DFT results

When the (Ge)(O)(Si)Si dangling-bond center, with the DB on the central Si, near the SiO2/Si0.5Ge0.5(001) interface (Si0.5Ge0.5 coherently strained to Si) (in the Si0.5Ge0.5, 0.7 Å away from interface 2) is calculated with DFT-HSE06 (remark: one site in one model; one charge is only metastable; this method failed its lab check on Si and SiC), the (0/-1) charge transition level above the VBM of Si0.5Ge0.5 is 0.86 eV, the trap depth below the Si0.5Ge0.5 conduction band edge, 0/-1 transition is -0.12 eV, the (0/-1) charge transition level above the a-SiO2 VBM is 5.54 eV and the depth of the (0/-1) defect level below the conduction band edge of amorphous SiO2 is 1.93 eV.

We ran DFT-r2SCAN on interstitial H near the interface of pseudomorphic Si0.5Ge0.5 on Si(001) (4.2 Å into the Si0.5Ge0.5 from interface 1, bonded to 2 Si at charge +1, bonded to 1 Si at charge -1) (remark: one site in one model; a metastable level in HSE06; the same calculation in HSE06 missed its lab check) and found that its (+1/0) charge transition level above the VBM of Si0.5Ge0.5 is 0.18 eV.